gaseous WCl3(NH2)⁺, doublet, cation of: amidotrichlorotungsten; ωB97X-D3(BJ); Hirshfeld charge of the tungsten atom 0.71 e; lowest Hirshfeld (stockholder) charge at any one chlorine centre 0.04 e; highest Hirshfeld charge on any Cl atom 0.05 e; amido ligand charge (Hirshfeld) 0.15 e; Hirshfeld spin density on W 0.76; lowest integrated spin density on a single Cl atom (Hirshfeld partitioning) 0.05
gaseous WF4(NH2), name: amidotetrafluorotungsten; ωB97X-D3(BJ); Hirshfeld charge of the tungsten atom 0.84 e; lowest Hirshfeld (stockholder) charge at any one fluorine centre -0.25 e; highest Hirshfeld charge on any F atom -0.18 e; amido ligand charge (Hirshfeld) 0.02 e; Hirshfeld spin density on W 0.78; lowest integrated spin density on a single F atom (Hirshfeld partitioning) 0.01
gaseous WH2F3, name: trifluorodihydridotungsten; ωB97X-D3(BJ); Hirshfeld charge of the tungsten atom 0.72 e; per-atom H Hirshfeld charge -0.06 e; lowest Hirshfeld (stockholder) charge at any one fluorine centre -0.23 e; highest Hirshfeld charge on any F atom -0.15 e; Hirshfeld spin density on W 0.83; per-atom H Hirshfeld spin population 0.00
gaseous WOCl3⁻, triplet, anion of: trichlorooxotungsten; ωB97X-D3(BJ); Hirshfeld charge of the tungsten atom 0.38 e; Hirshfeld charge of the oxygen atom -0.40 e; lowest Hirshfeld (stockholder) charge at any one chlorine centre -0.35 e; highest Hirshfeld charge on any Cl atom -0.32 e; Hirshfeld spin density on W 1.63; Hirshfeld spin density on O 0.01